Simulation summary

Formula	Case	Functional	Remark	Log10 of an upper bound on the rate constant in cm³ molecule⁻¹ s⁻¹ (100 °C, high-pressure limit)	Log10 of an upper bound on the rate constant in cm³ molecule⁻¹ s⁻¹ (200 °C, high-pressure limit)	Log10 of an upper bound on the rate constant in cm³ molecule⁻¹ s⁻¹ (300 °C, high-pressure limit)	Log10 of an upper bound on the rate constant in cm³ molecule⁻¹ s⁻¹ (400 °C, high-pressure limit)
gas-phase ligand exchange Mo((CH3)3CN)2Cl2 + BH3 → MoH((CH3)3CN)2Cl + BH2Cl	-	collision-limit rate theory on ωB97M-V//ωB97X-D3(BJ)	not checked against measurements; no saddle was found, and the real rate may be far lower; the pair may be trapped as a complex	-10.9	-10.3	-9.9	-9.7
the gas-phase insertion TaCl5 + SiHCl → Ta(SiHCl2)Cl4	-	collision theory for hard spheres 5 Å across	not checked against measurements; no saddle was found, and the real rate may be far lower; may be far slower at low pressure	-9.5	-9.5	-9.4	-9.4
the gas-phase ligand exchange Ti(CH3)3Br + Al(CH3)3 → Ti(CH3)4 + Al(CH3)2Br	-	collision-limit rate theory on PBE0-D3(BJ)//ωB97X-D3(BJ)	not checked against measurements; no saddle was found, and the real rate may be far lower	-14.0	-13.0	-12.3	-11.9
gas-phase reaction between B(CH3)3 and SiHCl yielding the insertion product CH3B(CH3)SiHClCH3	-	collision theory for hard spheres 5 Å across	not checked against measurements; no saddle was found, and the real rate may be far lower; may be far slower at low pressure	-9.4	-9.3	-9.3	-9.3
homogeneous gas reaction in which Ta(CH3)2F3 and Al(CH3)3 swap ligands to yield Ta(CH3)3F2 and Al(CH3)2F	-	collision-limit rate theory on PW6B95-D3(BJ)//ωB97X-D3(BJ)	not checked against measurements; no saddle was found, and the real rate may be far lower	-9.5	-9.5	-9.4	-9.4
homogeneous gas reaction in which MoH2Cl3 and BH3 swap ligands to yield MoH3Cl2 and BH2Cl	-	collision-limit rate theory on PW6B95-D3(BJ)//ωB97X-D3(BJ)	not checked against measurements; no saddle was found, and the real rate may be far lower; the pair may lose H2 instead	-9.8	-9.7	-9.6	-9.5
gas-phase protolysis Rh(acac)(cod) + CH3CH(CH3)OH → Rh(CH3CH(CH3)O)(cod) + Hacac	Hacac: acetylacetone (enol), acac: acetylacetonate, cod: 1,5-cyclooctadiene	collision-limit rate theory on ωB97M-V//ωB97X-D3(BJ)	this method missed its lab check on rates; no saddle was found, and the real rate may be far lower	-27.0	-23.2	-20.7	-18.9
gas-phase formation of Ni(CH3O)2 and HCl from Ni(CH3O)Cl and CH3OH by protonolysis	-	collision-limit rate theory on ωB97M-V//ωB97X-D3(BJ)	this method missed its lab check on rates; no saddle was found, and the real rate may be far lower	-20.9	-18.7	-17.3	-16.3
the gas-phase protolysis ScCl3 + HBr → ScBrCl2 + HCl	-	collision-limit rate theory on r2SCAN-D4//ωB97X-D3(BJ)	the same calculation in ωB97M-V missed its lab check on rates; no saddle was found, and the real rate may be far lower	-9.6	-9.6	-9.5	-9.5
gas-phase formation of Sc(PH2)Cl2 and HCl from ScCl3 and PH3 by protonolysis	-	collision-limit rate theory on PBE0-D3(BJ)//ωB97X-D3(BJ)	the same calculation in ωB97M-V missed its lab check on rates; no saddle was found, and the real rate may be far lower	-29.4	-24.9	-21.9	-19.8
formation of In(N(CH3)2)Cl2 and Al(N(CH3)2)2Cl from InCl3 and Al(N(CH3)2)3 via gas-phase ligand exchange	-	collision-limit rate theory on PW6B95-D3(BJ)//ωB97X-D3(BJ)	not checked against measurements; no saddle was found, and the real rate may be far lower; the pair may be trapped as a complex	-9.8	-9.7	-9.7	-9.6
homogeneous gas reaction in which SnCl2 and In(CH3)3 swap ligands to yield Sn(CH3)Cl and In(CH3)2Cl	-	collision-limit rate theory on PW6B95-D3(BJ)//ωB97X-D3(BJ)	not checked against measurements; no saddle was found, and the real rate may be far lower	-9.7	-9.7	-9.7	-9.7
homogeneous gas reaction in which HfHF3 and AlH3 swap ligands to yield HfH2F2 and AlH2F	-	collision-limit rate theory on PW6B95-D3(BJ)//ωB97X-D3(BJ)	not checked against measurements; no saddle was found, and the real rate may be far lower; the pair may be trapped as a complex	-14.7	-13.4	-12.5	-11.9
the gas-phase protolysis CuI + (CH3)3CNH2 → Cu((CH3)3CNH) + HI	-	collision-limit rate theory on CCSD(T)//ωB97X-D3(BJ)	the same calculation in ωB97M-V missed its lab check on rates; no saddle was found, and the real rate may be far lower; the pair may be trapped as a complex	-33.1	-28.1	-24.9	-22.6
the gas-phase oxidative addition Co(CO)3 + HBr → CoHBr(CO)3	-	collision theory for hard spheres 5 Å across	not checked against measurements; no saddle was found, and the real rate may be far lower; may be far slower at low pressure	-9.5	-9.5	-9.4	-9.4
gas-phase formation of Rh(CH3CH2O)Cl2 and HCl from RhCl3 and CH3CH2OH by protonolysis	-	collision-limit rate theory on CCSD(T)//ωB97X-D3(BJ)	the same calculation in ωB97M-V missed its lab check on rates; no saddle was found, and the real rate may be far lower; a ground state's spin is unsure	-10.3	-10.3	-10.3	-10.3